Relaxed structures from a DFT study of Al(EtCp)I adsorbed on Al-terminated Ni2Al3(10-11)

They can include metastable forms and reference structures, such as a clean host or a free molecule. Learned potentials proposed many of the starting structures, and made any amorphous part.

A slab (Al61C7H9INi30), relaxed in rev-vdW-DF2 with the first 50 atoms held:
108
Lattice="11.7163 0 0 -5.5533 10.3166 0 0 0 27.5" pbc="T T F"
Al 5.361 1.13 6
Al 1.908 3.193 6
Al -1.546 5.256 6
Al 6.716 7.32 6
Al 3.262 9.383 6
Al 2.685 0.572 6.108
Al 8.154 1.882 6.054
Al -0.769 2.635 6.108
Al 4.7 3.946 6.054
Al 7.493 4.698 6.108
Al 1.246 6.009 6.054
Al 4.039 6.762 6.108
Al -2.208 8.072 6.054
Al 0.585 8.825 6.108
Al 6.055 10.136 6.054
Ni 9.837 0.777 7.418
Ni 6.383 2.841 7.418
Ni 2.929 4.904 7.418
Ni -0.524 6.967 7.418
Ni -3.978 9.031 7.418
Ni 7.162 0.221 7.528
Ni 3.708 2.284 7.528
Ni 0.254 4.348 7.528
Ni -3.2 6.411 7.528
Ni 5.063 8.474 7.528
Al 2.598 0.427 8.839
Al -0.856 2.49 8.839
Al 7.407 4.553 8.839
Al 3.953 6.617 8.839
Al 0.499 8.68 8.839
Al 5.391 1.179 8.892
Al 8.184 1.932 8.946
Al 1.937 3.243 8.892
Al 4.73 3.995 8.946
Al -1.517 5.306 8.892
Al 1.276 6.059 8.946
Al 6.746 7.369 8.892
Al -2.178 8.122 8.946
Al 3.292 9.433 8.892
Al 6.085 10.185 8.946
Ni 7.074 0.074 10.257
Ni 3.62 2.138 10.257
Ni 0.166 4.201 10.257
Ni -3.287 6.264 10.257
Ni 4.975 8.328 10.257
Ni 0.945 1.582 10.366
Ni 9.207 3.645 10.366
Ni 5.753 5.708 10.366
Ni 2.299 7.771 10.366
Ni -1.155 9.835 10.366
Al 8.099 1.804 11.635
Al 1.207 5.923 11.645
Al 6.02 10.055 11.634
Al -0.85 2.494 11.696
Al 4.633 3.845 11.666
Al 7.438 4.586 11.712
Al 3.946 6.628 11.697
Al 6.764 7.428 11.725
Al -2.269 7.967 11.707
Al 0.493 8.675 11.684
Al 2.627 0.487 11.769
Al 5.427 1.208 11.782
Al 1.943 3.277 11.832
Al -1.471 5.348 11.752
Al 3.316 9.472 11.778
Ni 5.668 5.553 13.117
Ni 0.836 1.393 13.218
Ni 6.423 2.946 13.226
Ni 9.104 3.458 13.187
Ni 2.183 7.594 13.22
Ni -3.91 9.07 13.213
Ni -1.28 9.682 13.172
Ni 9.881 0.87 13.279
Ni 2.994 4.985 13.282
Ni -0.483 7.076 13.283
Al 7.926 1.591 14.393
Al -0.703 2.766 14.424
Al -1.651 5.323 14.423
Al 1.051 5.689 14.393
Al 4.133 6.859 14.432
Al 6.846 7.24 14.389
Al 0.625 8.989 14.398
Al 5.885 9.783 14.361
Al 5.216 1.213 14.478
Al 7.5 4.684 14.506
Al 3.249 9.375 14.485
Al 1.95 3.144 14.609
Al 4.68 3.901 14.561
Al 2.539 0.4 14.691
Al -2.218 8.006 14.746
Al 3.572 2.217 16.47
H 0.251 7.405 16.582
C -2.308 8.731 16.684
C -2.979 10.132 16.711
H -4.049 10.1 16.976
H -2.918 7.966 17.212
I 5.059 4.481 17.275
C -1.004 8.944 17.392
C -0.015 7.831 17.575
C 3.398 0.676 17.704
H 1.812 8.994 17.809
C -0.921 10.19 17.922
H -0.533 6.991 18.081
C 1.264 8.188 18.325
H 1.933 7.318 18.392
H 5.477 0.244 18.506
H 2.881 0.931 18.646
H 1.047 8.53 19.347

A slab (Al61C7H9INi30), relaxed in rev-vdW-DF2 with the first 50 atoms held:
108
Lattice="11.7163 0 0 -5.5533 10.3166 0 0 0 27.5" pbc="T T F"
Al 5.361 1.13 6
Al 1.908 3.193 6
Al -1.546 5.256 6
Al 6.716 7.32 6
Al 3.262 9.383 6
Al 2.685 0.572 6.108
Al 8.154 1.882 6.054
Al -0.769 2.635 6.108
Al 4.7 3.946 6.054
Al 7.493 4.698 6.108
Al 1.246 6.009 6.054
Al 4.039 6.762 6.108
Al -2.208 8.072 6.054
Al 0.585 8.825 6.108
Al 6.055 10.136 6.054
Ni 9.837 0.777 7.418
Ni 6.383 2.841 7.418
Ni 2.929 4.904 7.418
Ni -0.524 6.967 7.418
Ni -3.978 9.031 7.418
Ni 7.162 0.221 7.528
Ni 3.708 2.284 7.528
Ni 0.254 4.348 7.528
Ni -3.2 6.411 7.528
Ni 5.063 8.474 7.528
Al 2.598 0.427 8.839
Al -0.856 2.49 8.839
Al 7.407 4.553 8.839
Al 3.953 6.617 8.839
Al 0.499 8.68 8.839
Al 5.391 1.179 8.892
Al 8.184 1.932 8.946
Al 1.937 3.243 8.892
Al 4.73 3.995 8.946
Al -1.517 5.306 8.892
Al 1.276 6.059 8.946
Al 6.746 7.369 8.892
Al -2.178 8.122 8.946
Al 3.292 9.433 8.892
Al 6.085 10.185 8.946
Ni 7.074 0.074 10.257
Ni 3.62 2.138 10.257
Ni 0.166 4.201 10.257
Ni -3.287 6.264 10.257
Ni 4.975 8.328 10.257
Ni 0.945 1.582 10.366
Ni 9.207 3.645 10.366
Ni 5.753 5.708 10.366
Ni 2.299 7.771 10.366
Ni -1.155 9.835 10.366
Al 8.099 1.808 11.635
Al 4.636 3.883 11.63
Al -2.236 7.982 11.637
Al 5.997 10.04 11.644
Al 2.608 0.44 11.697
Al -0.838 2.528 11.712
Al 7.408 4.568 11.711
Al 1.183 5.902 11.697
Al 6.794 7.407 11.749
Al 0.502 8.684 11.694
Al 3.302 9.487 11.72
Al 5.411 1.224 11.775
Al 1.97 3.274 11.777
Al -1.503 5.339 11.828
Al 3.996 6.668 11.768
Ni 9.877 0.839 13.174
Ni 0.817 1.398 13.165
Ni 9.114 3.449 13.219
Ni 2.944 4.999 13.21
Ni 5.633 5.515 13.235
Ni 2.225 7.605 13.153
Ni -1.278 9.664 13.204
Ni 6.427 2.929 13.281
Ni -0.459 7.05 13.271
Ni -3.919 9.119 13.258
Al 2.709 0.705 14.434
Al 7.984 1.551 14.393
Al 4.458 3.646 14.373
Al 7.571 4.803 14.444
Al 6.625 7.35 14.421
Al -2.389 7.758 14.396
Al 0.669 8.934 14.405
Al 3.351 9.308 14.38
Al 5.337 1.124 14.483
Al -0.83 2.505 14.544
Al 1.782 3.258 14.477
Al 5.928 9.924 14.464
Al -1.496 5.22 14.611
Al 1.233 6.031 14.678
Al 3.989 6.634 14.722
Al 0.131 4.209 16.454
H 5.612 4.565 16.608
C 1.713 6.303 16.692
C 3.261 6.405 16.671
H 1.216 7.254 16.947
I 10.613 1.777 17.248
H 3.625 7.328 17.166
C 3.71 5.18 17.407
C 5.153 4.819 17.591
H 5.977 6.845 17.572
C 1.356 5.172 17.693
C 2.662 4.509 17.945
H 5.23 3.905 18.203
C 5.989 5.946 18.209
H 7.037 5.636 18.329
H 2.765 3.602 18.546
H 0.85 5.503 18.616
H 5.593 6.228 19.197

A slab (Al61C7H9INi30), relaxed in rev-vdW-DF2 with the first 50 atoms held:
108
Lattice="11.7163 0 0 -5.5533 10.3166 0 0 0 27.5" pbc="T T F"
Al 5.361 1.13 6
Al 1.908 3.193 6
Al -1.546 5.256 6
Al 6.716 7.32 6
Al 3.262 9.383 6
Al 2.685 0.572 6.108
Al 8.154 1.882 6.054
Al -0.769 2.635 6.108
Al 4.7 3.946 6.054
Al 7.493 4.698 6.108
Al 1.246 6.009 6.054
Al 4.039 6.762 6.108
Al -2.208 8.072 6.054
Al 0.585 8.825 6.108
Al 6.055 10.136 6.054
Ni 9.837 0.777 7.418
Ni 6.383 2.841 7.418
Ni 2.929 4.904 7.418
Ni -0.524 6.967 7.418
Ni -3.978 9.031 7.418
Ni 7.162 0.221 7.528
Ni 3.708 2.284 7.528
Ni 0.254 4.348 7.528
Ni -3.2 6.411 7.528
Ni 5.063 8.474 7.528
Al 2.598 0.427 8.839
Al -0.856 2.49 8.839
Al 7.407 4.553 8.839
Al 3.953 6.617 8.839
Al 0.499 8.68 8.839
Al 5.391 1.179 8.892
Al 8.184 1.932 8.946
Al 1.937 3.243 8.892
Al 4.73 3.995 8.946
Al -1.517 5.306 8.892
Al 1.276 6.059 8.946
Al 6.746 7.369 8.892
Al -2.178 8.122 8.946
Al 3.292 9.433 8.892
Al 6.085 10.185 8.946
Ni 7.074 0.074 10.257
Ni 3.62 2.138 10.257
Ni 0.166 4.201 10.257
Ni -3.287 6.264 10.257
Ni 4.975 8.328 10.257
Ni 0.945 1.582 10.366
Ni 9.207 3.645 10.366
Ni 5.753 5.708 10.366
Ni 2.299 7.771 10.366
Ni -1.155 9.835 10.366
Al 8.125 1.797 11.641
Al 4.648 3.864 11.642
Al 1.191 5.931 11.637
Al -2.268 7.993 11.65
Al 2.621 0.462 11.741
Al 5.439 1.228 11.738
Al -0.839 2.509 11.716
Al 7.422 4.573 11.706
Al 3.971 6.651 11.725
Al 0.511 8.706 11.716
Al 5.995 10.041 11.672
Al 1.953 3.292 11.759
Al -1.495 5.347 11.776
Al 6.775 7.407 11.759
Al 3.309 9.479 11.755
Ni 0.848 1.387 13.203
Ni 9.101 3.465 13.213
Ni 5.636 5.518 13.201
Ni 2.182 7.581 13.193
Ni -1.26 9.655 13.192
Ni 9.904 0.845 13.265
Ni 6.458 2.931 13.251
Ni 2.977 4.988 13.253
Ni -0.489 7.057 13.28
Ni -3.967 9.123 13.264
Al 5.353 1.123 14.411
Al 7.999 1.579 14.406
Al 1.917 3.154 14.449
Al 4.536 3.652 14.41
Al 1.075 5.717 14.408
Al 6.643 7.344 14.444
Al -2.398 7.822 14.433
Al 3.298 9.334 14.442
Al -0.719 2.694 14.471
Al 7.531 4.795 14.458
Al -1.565 5.245 14.486
Al 4.051 6.793 14.5
Al 0.639 8.905 14.467
Al 2.705 0.547 14.577
Al 5.937 9.98 14.609
Al 2.598 0.54 17.129
H 4.577 3.537 17.207
I 11.4 0.139 17.335
H 5.682 1.024 17.51
H 2.091 3.958 17.594
C 4.77 0.908 18.094
H 3.105 5.341 18.066
C 4.117 3.424 18.209
C 2.866 4.294 18.304
H -0.904 9.006 18.358
C 3.893 1.962 18.468
C -1.33 9.992 18.53
H 4.879 3.791 18.92
C 2.785 1.365 19.152
C -2.559 10.265 19.199
H 2.433 4.271 19.315
H 1.933 1.892 19.574
H -3.225 9.536 19.652

A slab (Al61C7H9INi30), relaxed in rev-vdW-DF2 with the first 50 atoms held:
108
Lattice="11.7163 0 0 -5.5533 10.3166 0 0 0 27.5" pbc="T T F"
Al 5.361 1.13 6
Al 1.908 3.193 6
Al -1.546 5.256 6
Al 6.716 7.32 6
Al 3.262 9.383 6
Al 2.685 0.572 6.107
Al 8.154 1.882 6.054
Al -0.769 2.635 6.107
Al 4.7 3.946 6.054
Al 7.493 4.698 6.107
Al 1.246 6.009 6.054
Al 4.039 6.762 6.107
Al -2.208 8.072 6.054
Al 0.585 8.825 6.107
Al 6.055 10.136 6.054
Ni 9.837 0.777 7.418
Ni 6.383 2.841 7.418
Ni 2.929 4.904 7.418
Ni -0.524 6.967 7.418
Ni -3.978 9.031 7.418
Ni 7.162 0.221 7.528
Ni 3.708 2.284 7.528
Ni 0.254 4.348 7.528
Ni -3.2 6.411 7.528
Ni 5.063 8.474 7.528
Al 2.598 0.427 8.839
Al -0.856 2.49 8.839
Al 7.407 4.553 8.839
Al 3.953 6.617 8.839
Al 0.499 8.68 8.839
Al 5.391 1.179 8.892
Al 8.184 1.932 8.946
Al 1.937 3.243 8.892
Al 4.73 3.995 8.946
Al -1.517 5.306 8.892
Al 1.276 6.059 8.946
Al 6.746 7.369 8.892
Al -2.178 8.122 8.946
Al 3.292 9.433 8.892
Al 6.085 10.185 8.946
Ni 7.074 0.074 10.257
Ni 3.62 2.138 10.257
Ni 0.166 4.201 10.257
Ni -3.287 6.264 10.257
Ni 4.975 8.328 10.257
Ni 0.945 1.582 10.366
Ni 9.207 3.645 10.366
Ni 5.753 5.708 10.366
Ni 2.299 7.771 10.366
Ni -1.155 9.835 10.366
Al 8.094 1.812 11.642
Al 1.211 5.935 11.626
Al 6.008 10.046 11.64
Al 2.623 0.475 11.723
Al -0.849 2.504 11.701
Al 1.952 3.302 11.726
Al 4.64 3.846 11.685
Al 3.973 6.65 11.733
Al -2.251 7.976 11.65
Al 0.529 8.7 11.705
Al 5.421 1.213 11.765
Al 7.423 4.598 11.751
Al -1.479 5.341 11.794
Al 6.769 7.412 11.765
Al 3.31 9.482 11.769
Ni 0.824 1.394 13.175
Ni 9.087 3.465 13.199
Ni 2.993 4.963 13.218
Ni 5.628 5.532 13.184
Ni -0.436 7.072 13.224
Ni 2.225 7.574 13.231
Ni -3.911 9.121 13.203
Ni -1.261 9.656 13.177
Ni 9.895 0.859 13.268
Ni 6.376 2.908 13.292
Al 7.947 1.548 14.393
Al -0.713 2.718 14.445
Al 1.967 3.127 14.373
Al 1.078 5.683 14.351
Al 5.928 9.835 14.42
Al 2.653 0.55 14.528
Al 5.226 1.17 14.462
Al -1.539 5.26 14.536
Al 6.776 7.266 14.455
Al -2.291 7.895 14.481
Al 0.65 8.93 14.451
Al 3.315 9.322 14.458
Al 7.428 4.601 14.56
Al 4.058 6.709 14.622
Al 4.595 3.866 14.68
Al -3.24 6.154 16.28
C 3.799 5.933 16.723
H 2.742 6.222 16.708
C 4.212 4.513 16.795
H 3.458 3.723 16.896
H 6.698 2.88 17.036
C 4.763 6.663 17.471
I -2.363 8.353 17.5
C 5.401 4.467 17.595
H 4.754 7.744 17.614
C 6.149 3.22 17.941
C 5.743 5.785 17.956
H 5.425 2.412 18.149
H 6.609 6.079 18.548
H 7.943 4.075 18.84
C 7.141 3.363 19.093
H 7.616 2.397 19.314
H 6.645 3.719 20.008

A slab (Al61C7H9INi30), relaxed in rev-vdW-DF2 with the first 50 atoms held:
108
Lattice="11.7163 0 0 -5.5533 10.3166 0 0 0 27.5" pbc="T T F"
Al 5.361 1.13 6
Al 1.908 3.193 6
Al -1.546 5.256 6
Al 6.716 7.32 6
Al 3.262 9.383 6
Al 2.685 0.572 6.108
Al 8.154 1.882 6.054
Al -0.769 2.635 6.108
Al 4.7 3.946 6.054
Al 7.493 4.698 6.108
Al 1.246 6.009 6.054
Al 4.039 6.762 6.108
Al -2.208 8.072 6.054
Al 0.585 8.825 6.108
Al 6.055 10.136 6.054
Ni 9.837 0.777 7.418
Ni 6.383 2.841 7.418
Ni 2.929 4.904 7.418
Ni -0.524 6.967 7.418
Ni -3.978 9.031 7.418
Ni 7.162 0.221 7.528
Ni 3.708 2.284 7.528
Ni 0.254 4.348 7.528
Ni -3.2 6.411 7.528
Ni 5.063 8.474 7.528
Al 2.598 0.427 8.839
Al -0.856 2.49 8.839
Al 7.407 4.553 8.839
Al 3.953 6.617 8.839
Al 0.499 8.68 8.839
Al 5.391 1.179 8.892
Al 8.184 1.932 8.946
Al 1.937 3.243 8.892
Al 4.73 3.995 8.946
Al -1.517 5.306 8.892
Al 1.276 6.059 8.946
Al 6.746 7.369 8.892
Al -2.178 8.122 8.946
Al 3.292 9.433 8.892
Al 6.085 10.185 8.946
Ni 7.074 0.074 10.257
Ni 3.62 2.138 10.257
Ni 0.166 4.201 10.257
Ni -3.287 6.264 10.257
Ni 4.975 8.328 10.257
Ni 0.945 1.582 10.366
Ni 9.207 3.645 10.366
Ni 5.753 5.708 10.366
Ni 2.299 7.771 10.366
Ni -1.155 9.835 10.366
Al 8.105 1.815 11.622
Al 1.213 5.918 11.635
Al -2.272 7.986 11.641
Al 2.622 0.464 11.714
Al 5.435 1.225 11.718
Al -0.85 2.519 11.7
Al 4.649 3.851 11.695
Al 7.427 4.591 11.742
Al 0.504 8.687 11.685
Al 5.992 10.04 11.683
Al 1.963 3.29 11.765
Al -1.48 5.346 11.757
Al 3.989 6.662 11.768
Al 6.759 7.409 11.8
Al 3.305 9.478 11.783
Ni 9.899 0.89 13.211
Ni 0.85 1.418 13.18
Ni 6.413 2.918 13.211
Ni 9.075 3.469 13.225
Ni 5.667 5.53 13.213
Ni 2.173 7.574 13.156
Ni -3.929 9.13 13.209
Ni -1.253 9.648 13.157
Ni 3.014 4.952 13.321
Ni -0.482 7.055 13.252
Al 7.959 1.553 14.349
Al 5.283 1.156 14.366
Al -0.701 2.749 14.444
Al -1.633 5.285 14.437
Al 1.056 5.687 14.393
Al -2.369 7.859 14.436
Al 0.647 8.917 14.421
Al 2.702 0.551 14.507
Al 2.016 3.112 14.455
Al 6.73 7.312 14.55
Al 3.281 9.359 14.491
Al 7.446 4.642 14.64
Al 3.993 6.736 14.579
Al 5.988 10.036 14.559
Al 4.693 3.829 14.695
Al 5.003 8.407 16.288
H 7.595 3.092 16.672
C 6.905 3.944 16.71
C 5.438 3.749 16.784
H 5.034 2.736 16.901
H 2.98 5.546 17.143
H 2.711 3.055 17.43
C 7.194 5.106 17.472
C 4.927 4.818 17.599
H 8.19 5.52 17.626
C 3.496 5.024 17.979
C 5.999 5.651 17.963
C 2.737 3.734 18.298
H 1.696 3.953 18.574
H 5.913 6.56 18.556
I 4.428 9.181 18.656
H 3.45 5.726 18.827
H 3.208 3.193 19.133
